Computed values

crystal & case & functional & remark & result \\
\hline
elementary step N2H4* → NH2NH* + H* on NH-covered Mo(321) with 12.6 preadsorbed NH per nm² & 1.11 nm² cell & harmonic transition-state theory on rev-vdW-DF2 & this method missed its lab check on clean surfaces' barriers & log10 of the forward rate constant in s⁻¹ (200 °C) 7.0; log10 of the forward rate constant in s⁻¹ (300 °C) 8.1; log10 of the forward rate constant in s⁻¹ (400 °C) 8.8; log10 of the backward rate constant in s⁻¹ (300 °C, per site at unit coverages) -2.5 \\
surface reaction AlH$_{2}$(CH$_{3}$)* → AlH(CH$_{3}$)* + H* on aluminum-terminated D023-ZrAl$_{3}$(110) & - & harmonic transition-state theory on optB88-vdW//rev-vdW-DF2 & the same calculation in rev-vdW-DF2 missed its lab check on barriers & log10 of the forward rate constant in s⁻¹ (200 °C) 10.2; log10 of the forward rate constant in s⁻¹ (300 °C) 10.9; log10 of the forward rate constant in s⁻¹ (400 °C) 11.3; log10 of the backward rate constant in s⁻¹ (300 °C, per site at unit coverages) 12.0; log10 of the reaction probability per collision from the gas (300 °C) 0.0 \\
reaction Ti(N(CH3)2)2Cl2* → Ti(N(CH3)2)2Cl* + Cl* on Si-terminated C54-TiSi2(111) precovered with 7.3 CH3 per nm² & 1.36 nm² cell & harmonic transition-state theory on r2SCAN+rVV10//rev-vdW-DF2 & the same calculation in rev-vdW-DF2 missed its lab check on clean surfaces' barriers; the surface itself rearranges; the layer rearranges into a lower form than its reference; an adsorbed state may be short-lived; the layer has a lower arrangement that the search missed; counts from the reactant's rearranged layer; the top may be too high, as its layer is in a higher form than the reactant's; may include a further rebuilding of the surface; may be too fast, as any rise to the separated fragments isn't counted & log10 of the forward rate constant in s⁻¹ (200 °C) -7.0; log10 of the forward rate constant in s⁻¹ (300 °C) -3.9; log10 of the forward rate constant in s⁻¹ (400 °C) -1.7 \\
reaction Al(acac)I* → Al(acac)* + I* on Al/Cu-terminated θ-CuAl2(101) & acac: acetylacetonate & harmonic transition-state theory on optB88-vdW//rev-vdW-DF2 & the same calculation in rev-vdW-DF2 missed its lab check on barriers & log10 of the forward rate constant in s⁻¹ (200 °C) 8.7; log10 of the forward rate constant in s⁻¹ (300 °C) 9.7; log10 of the forward rate constant in s⁻¹ (400 °C) 10.4; log10 of the backward rate constant in s⁻¹ (300 °C, per site at unit coverages) 13.1 \\
reaction Ru(dmpd)2* → Ru(dmpd)* + dmpd* on Ru(0001) precovered with 1.3 dmpd per nm² & 1.59 nm² cell, dmpd: 2,4-dimethylpentadienyl & harmonic transition-state theory on RPBE//rev-vdW-DF2 & the saddle is mainly another motion than the bond's breaking; may be too fast, as any rise to the separated fragments isn't counted; the reactant is unbound in this method, so this means little & log10 of the forward rate constant in s⁻¹ (200 °C) -1.2; log10 of the forward rate constant in s⁻¹ (300 °C) 1.3; log10 of the forward rate constant in s⁻¹ (400 °C) 3.1 \\
CH$_{3}$CHCH* → CH$_{3}$CCH* + H* on Al/Ru-terminated RuAl(110) & - & harmonic transition-state theory on optB88-vdW//rev-vdW-DF2 & the same calculation in rev-vdW-DF2 missed its lab check on barriers; the saddle is mainly another motion than the bond's breaking & log10 of the forward rate constant in s⁻¹ (200 °C) 7.9; log10 of the forward rate constant in s⁻¹ (300 °C) 8.7; log10 of the forward rate constant in s⁻¹ (400 °C) 9.3; log10 of the backward rate constant in s⁻¹ (300 °C, per site at unit coverages) 1.9 \\
elementary step NH$_{2}$* + * → NH* + H* on Ni$_{2}$Al$_{3}$(10$\bar{1}$1) with Al termination & - & harmonic transition-state theory on RPBE//rev-vdW-DF2 & - & log10 of the forward rate constant in s⁻¹ (200 °C) -3.2; log10 of the forward rate constant in s⁻¹ (300 °C) -0.3; log10 of the forward rate constant in s⁻¹ (400 °C) 1.7; log10 of the backward rate constant in s⁻¹ (300 °C, per site at unit coverages) -0.8 \\
step NH$_{3}$* → NH$_{2}$* + H* on hfac-precovered Rh(211) (1.7 hfac/nm²) & 1.78 nm² cell, hfac: hexafluoroacetylacetonate & harmonic transition-state theory on rev-vdW-DF2 & this method missed its lab check on clean surfaces' barriers; the layer has a lower arrangement that the search missed; the search may have missed a lower arrangement of the layer & log10 of the forward rate constant in s⁻¹ (200 °C) 1.9; log10 of the forward rate constant in s⁻¹ (300 °C) 3.8; log10 of the forward rate constant in s⁻¹ (400 °C) 5.1; log10 of the backward rate constant in s⁻¹ (300 °C, per site at unit coverages) 3.1 \\
reaction Al(CH3CH(CH2)CH3)(Me-amd)* → Al(CH3CH(CH2)CH3)* + Me-amd* on Al-terminated NiAl(100) & Me-amd: N,N'-dimethylacetamidinate & harmonic transition-state theory on rev-vdW-DF2 & this method missed its lab check on barriers; DFT didn't follow the whole path & log10 of the forward rate constant in s⁻¹ (200 °C) 4.9; log10 of the forward rate constant in s⁻¹ (300 °C) 6.3; log10 of the forward rate constant in s⁻¹ (400 °C) 7.4; log10 of the backward rate constant in s⁻¹ (300 °C, per site at unit coverages) 4.2 \\
SiHI$_{2}$–H bond-breaking step SiH$_{2}$I$_{2}$* → SiHI$_{2}$* + H* on Si-terminated CoSi$_{2}$(111) with 1.3 iPr-amd nm⁻² preadsorbed & 1.49 nm² cell, iPr-amd: N,N'-diisopropylacetamidinate & harmonic transition-state theory on rev-vdW-DF2 & this method missed its lab check on clean surfaces' barriers; the barrier may be too low, as DFT didn't follow the whole path & log10 of the forward rate constant in s⁻¹ (200 °C) 8.4; log10 of the forward rate constant in s⁻¹ (300 °C) 9.2; log10 of the forward rate constant in s⁻¹ (400 °C) 9.8; log10 of the backward rate constant in s⁻¹ (300 °C, per site at unit coverages) 1.6; log10 of the reaction probability per collision from the gas (300 °C, if the layer doesn't block it) -3.1 \\
Br loss from NbBr$_{5}$* to give NbBr$_{4}$* and Br* on the Si-terminated (10$\bar{1}$2) facet of NbSi$_{2}$ already carrying 13.7 Si adatoms per nm² & 1.53 nm² cell & harmonic transition-state theory on optB88-vdW//rev-vdW-DF2 & the same calculation in rev-vdW-DF2 missed its lab check on clean surfaces' barriers; the surface itself rearranges; the layer has a lower arrangement that the search missed; the barrier may be too high, as the path starts above the reactants' lowest state; may be too fast, as any rise to the separated fragments isn't counted & log10 of the forward rate constant in s⁻¹ (200 °C) 8.2; log10 of the forward rate constant in s⁻¹ (300 °C) 9.0; log10 of the forward rate constant in s⁻¹ (400 °C) 9.6 \\
SiH$_{3}$Cl* → SiH$_{3}$* + Cl* on the Si-terminated tetragonal MoSi$_{2}$(112) surface with 4.0 N(CH$_{3}$)$_{2}$/nm² preadsorbed & 1.24 nm² cell & harmonic transition-state theory on rev-vdW-DF2 & this method missed its lab check on clean surfaces' barriers; the barrier may be too low, as DFT didn't follow the whole path & log10 of the forward rate constant in s⁻¹ (200 °C) -3.3; log10 of the forward rate constant in s⁻¹ (300 °C) -0.6; log10 of the forward rate constant in s⁻¹ (400 °C) 1.3; log10 of the reaction probability per collision from the gas (300 °C, if the layer doesn't block it) -13.5 \\
adsorbed Al(CH$_{3}$)$_{2}$I → adsorbed Al(CH$_{3}$)$_{2}$ + adsorbed I on η2-CuAl(001) with Al/Cu termination, lattice axes labelled so that b < c < a & - & harmonic transition-state theory on optB88-vdW//rev-vdW-DF2 & the same calculation in rev-vdW-DF2 missed its lab check on barriers & log10 of the forward rate constant in s⁻¹ (200 °C) 8.8; log10 of the forward rate constant in s⁻¹ (300 °C) 9.5; log10 of the forward rate constant in s⁻¹ (400 °C) 10.0; log10 of the backward rate constant in s⁻¹ (300 °C, per site at unit coverages) 9.5; log10 of the reaction probability per collision from the gas (300 °C) 0.0 \\
surface reaction CH$_{3}$CH$_{2}$I(ads) → CH$_{3}$CHI(ads) + H(ads) on Cp-covered Ir(111) (1.9 Cp nm⁻²) & 1.61 nm² cell & harmonic transition-state theory on r2SCAN+rVV10//rev-vdW-DF2 & the same calculation in rev-vdW-DF2 missed its lab check on clean surfaces' barriers; the layer has a lower arrangement that the search missed; further bonds break past the saddle & log10 of the forward rate constant in s⁻¹ (200 °C) 2.7; log10 of the forward rate constant in s⁻¹ (300 °C) 4.3; log10 of the forward rate constant in s⁻¹ (400 °C) 5.5; log10 of the backward rate constant in s⁻¹ (300 °C, per site at unit coverages) 1.2 \\
reaction Hf(NH2)CpCl2* + H* → Hf(NH2)CpCl* + HCl* on Hf/N-terminated HfN(100) & - & harmonic transition-state theory on RPBE//rev-vdW-DF2 & freeing the products takes more than this barrier; only an estimate, as no saddle converged; a reactant or product has no intact minimum & log10 of the forward rate constant in s⁻¹ (200 °C, per site at unit coverages) -10.5; log10 of the forward rate constant in s⁻¹ (300 °C, per site at unit coverages) -6.3; log10 of the forward rate constant in s⁻¹ (400 °C, per site at unit coverages) -3.3 \\
H$_{2}$(ads) → 2 H(ads) on Al/Ir-terminated IrAl(110), CH$_{3}$ precoverage 8.8 nm⁻² & 1.02 nm² cell & harmonic transition-state theory on rev-vdW-DF2 & this method missed its lab check on clean surfaces' barriers; the barrier may be too low, as DFT didn't follow the whole path & log10 of the forward rate constant in s⁻¹ (200 °C) -4.2; log10 of the forward rate constant in s⁻¹ (300 °C) -1.9; log10 of the forward rate constant in s⁻¹ (400 °C) -0.2; log10 of the backward rate constant in s⁻¹ (300 °C, per site at unit coverages) -3.8; log10 of the reaction probability per collision from the gas (300 °C, if the layer doesn't block it) -13.5 \\
the reaction Ta(CH3O)4(NH3)* → Ta(CH3O)3(NH3)* + CH3O* on N-terminated ε-TaN(10-11) & - & harmonic transition-state theory on optB88-vdW//rev-vdW-DF2 & the same calculation in rev-vdW-DF2 missed its lab check on barriers; the barrier may be too low, as DFT didn't follow the whole path & log10 of the forward rate constant in s⁻¹ (200 °C) 9.7; log10 of the forward rate constant in s⁻¹ (300 °C) 10.4; log10 of the forward rate constant in s⁻¹ (400 °C) 10.8; log10 of the backward rate constant in s⁻¹ (300 °C, per site at unit coverages) 5.1 \\
the reaction AlCl3* → AlCl2* + Cl* on Al-terminated γ-TiAl(110) precovered with 8.8 CH3 per nm² & 1.37 nm² cell & harmonic transition-state theory on RPBE//rev-vdW-DF2 & the surface itself rearranges; the layer rearranges into a lower form than its reference; the layer has a lower arrangement that the search missed; counts from the reactant's rearranged layer; the search may have missed a lower arrangement of the layer; may include a further rebuilding of the surface; the layer is metastable; no saddle, and the path may rise further; may be too fast, as any rise to the separated fragments isn't counted; the reactant is unbound in this method, so this means little & log10 of the forward rate constant in s⁻¹ (200 °C) 11.0; log10 of the forward rate constant in s⁻¹ (300 °C) 11.2; log10 of the forward rate constant in s⁻¹ (400 °C) 11.4 \\
SiH$_{2}$Cl$_{2}$* → SiHCl$_{2}$* + H* on Co/Si-terminated CoSi(100) with 4.3 preadsorbed PF$_{3}$ per nm² & 1.17 nm² cell & harmonic transition-state theory on r2SCAN+rVV10//rev-vdW-DF2 & the same calculation in rev-vdW-DF2 missed its lab check on clean surfaces' barriers; the slab's lower magnetic state isn't used & log10 of the forward rate constant in s⁻¹ (200 °C) 12.3; log10 of the forward rate constant in s⁻¹ (300 °C) 12.5; log10 of the forward rate constant in s⁻¹ (400 °C) 12.6; log10 of the backward rate constant in s⁻¹ (300 °C, per site at unit coverages) 11.1; log10 of the reaction probability per collision from the gas (300 °C, if the layer doesn't block it) 0.0 \\
reaction Si2Cl6* → 2 SiCl3* on Ni/Si-terminated NiSi(111) precovered with 7.8 Ni per nm² & 1.16 nm² cell & harmonic transition-state theory on rev-vdW-DF2 & this method missed its lab check on clean surfaces' barriers; an adsorbed state may be short-lived; the path may rise further; only an estimate, as no saddle converged; may be too fast, as any rise to the separated fragments isn't counted & log10 of the forward rate constant in s⁻¹ (200 °C) 13.0; log10 of the forward rate constant in s⁻¹ (300 °C) 12.8; log10 of the forward rate constant in s⁻¹ (400 °C) 12.7 \\
*Mo(NH$_{3}$)P(PF$_{3}$)$_{2}$ → *Mo(NH$_{3}$)P(PF$_{3}$) + *PF$_{3}$ on β-Mo$_{2}$N(001) (Mo/N-terminated) & - & harmonic transition-state theory on optB88-vdW//rev-vdW-DF2 & the same calculation in rev-vdW-DF2 missed its lab check on barriers; only an estimate, as no saddle converged & log10 of the forward rate constant in s⁻¹ (200 °C) 1.6; log10 of the forward rate constant in s⁻¹ (300 °C) 3.7; log10 of the forward rate constant in s⁻¹ (400 °C) 5.1; log10 of the backward rate constant in s⁻¹ (300 °C, per site at unit coverages) 5.0 \\
reaction H2* → 2 H* on Al-terminated Al3Ta(110) precovered with 8.6 CH3 per nm² & 1.4 nm² cell & harmonic transition-state theory on optB88-vdW//rev-vdW-DF2 & the same calculation in rev-vdW-DF2 missed its lab check on clean surfaces' barriers; the layer has a lower arrangement that the search missed; the saddle is mainly another motion than the bond's breaking & log10 of the forward rate constant in s⁻¹ (200 °C) 3.5; log10 of the forward rate constant in s⁻¹ (300 °C) 4.7; log10 of the forward rate constant in s⁻¹ (400 °C) 5.6; log10 of the reaction probability per collision from the gas (300 °C, if the layer doesn't block it) -6.8 \\
elementary step Rh(CO)$_{2}$* → Rh(CO)* + CO* over the Al/Rh termination of RhAl(110) after deposition of 11.9 Al atoms per nm² & 1.01 nm² cell & harmonic transition-state theory on optB88-vdW//rev-vdW-DF2 & the same calculation in rev-vdW-DF2 missed its lab check on clean surfaces' barriers; the barrier may be too high, as the path starts above the reactants' lowest state & log10 of the forward rate constant in s⁻¹ (200 °C) 5.1; log10 of the forward rate constant in s⁻¹ (300 °C) 6.3; log10 of the forward rate constant in s⁻¹ (400 °C) 7.2 \\
reaction Co(acac)2* → Co(acac)* + acac* on Al/Co-terminated CoAl(110) & acac: acetylacetonate & harmonic transition-state theory on optB88-vdW//rev-vdW-DF2 & the same calculation in rev-vdW-DF2 missed its lab check on barriers; the program warned about an electronic state & log10 of the forward rate constant in s⁻¹ (200 °C) 1.2; log10 of the forward rate constant in s⁻¹ (300 °C) 3.6; log10 of the forward rate constant in s⁻¹ (400 °C) 5.3; log10 of the backward rate constant in s⁻¹ (300 °C, per site at unit coverages) -0.4 \\
SiH$_{3}$SiH$_{2}$SiH$_{2}$* dissociation into SiH$_{3}$SiH$_{2}$* + SiH$_{2}$* on ScSi(010) with a mixed Sc/Si termination (c < a < b) & - & harmonic transition-state theory on rev-vdW-DF2 & this method missed its lab check on barriers; an adsorbate has partly split & log10 of the forward rate constant in s⁻¹ (200 °C) 6.3; log10 of the forward rate constant in s⁻¹ (300 °C) 7.5; log10 of the forward rate constant in s⁻¹ (400 °C) 8.3 \\
the reaction W(C6H6)* + O* → W* + cyclo[CH(O)CHCHCHCHCH]* on W(110) & - & harmonic transition-state theory on RPBE//rev-vdW-DF2 & an adsorbate's ring lies on the surface, and has nearly left its metal; the barrier may be far too high, as the path may not begin at the reactant's lowest pose; only an estimate, as no saddle converged & log10 of the forward rate constant in s⁻¹ (200 °C, per site at unit coverages) -14.2; log10 of the forward rate constant in s⁻¹ (300 °C, per site at unit coverages) -9.5; log10 of the forward rate constant in s⁻¹ (400 °C, per site at unit coverages) -6.2 \\
decomposition of SiH$_{4}$* to SiH$_{3}$* + H* over silicon-terminated NiSi$_{2}$(111) with preadsorbed chlorine (9.5 atoms/nm²) & 1.15 nm² cell & harmonic transition-state theory on r2SCAN+rVV10//rev-vdW-DF2 & the same calculation in rev-vdW-DF2 missed its lab check on clean surfaces' barriers; the surface itself rearranges; the layer rearranges into a higher form than its reference, and a lower one may exist & log10 of the forward rate constant in s⁻¹ (200 °C) -6.0; log10 of the forward rate constant in s⁻¹ (300 °C) -3.2; log10 of the forward rate constant in s⁻¹ (400 °C) -1.2; log10 of the backward rate constant in s⁻¹ (300 °C, per site at unit coverages) 4.0; log10 of the reaction probability per collision from the gas (300 °C, if the layer doesn't block it) -15.0 \\
SiH$_{2}$N(CH$_{3}$)$_{2}$* → N(CH$_{3}$)$_{2}$* + SiH$_{2}$* on Si/Ti-terminated Ti$_{5}$Si$_{3}$(0001) & - & harmonic transition-state theory on RPBE//rev-vdW-DF2 & the program warned about an electronic state & log10 of the forward rate constant in s⁻¹ (200 °C) 1.0; log10 of the forward rate constant in s⁻¹ (300 °C) 3.2; log10 of the forward rate constant in s⁻¹ (400 °C) 4.8; log10 of the backward rate constant in s⁻¹ (300 °C, per site at unit coverages) 6.5 \\
the reaction Zn(C2H5)2* → Zn(C2H5)* + C2H5* on Ni(111) & - & harmonic transition-state theory on optB88-vdW//rev-vdW-DF2 & the same calculation in rev-vdW-DF2 missed its lab check on barriers; it probably has a faster way to split; no saddle, as the path falls straight to the products & log10 of the forward rate constant in s⁻¹ (200 °C) 11.3; log10 of the forward rate constant in s⁻¹ (300 °C) 11.4; log10 of the forward rate constant in s⁻¹ (400 °C) 11.5; log10 of the backward rate constant in s⁻¹ (300 °C, per site at unit coverages) 4.1; log10 of the reaction probability per collision from the gas (300 °C) 0.0 \\
the reaction SiHCl3* → SiHCl2* + Cl* on Si-terminated PtSi(011) (axes b < a < c) precovered with 6.3 Cl per nm² & 1.58 nm² cell & harmonic transition-state theory on RPBE//rev-vdW-DF2 & the barrier may be too high, as the path starts above the reactants' lowest state; the surface itself rearranges; the reactant is unbound in this method, so this means little & log10 of the forward rate constant in s⁻¹ (200 °C) -23.9; log10 of the forward rate constant in s⁻¹ (300 °C) -17.7; log10 of the forward rate constant in s⁻¹ (400 °C) -13.3 \\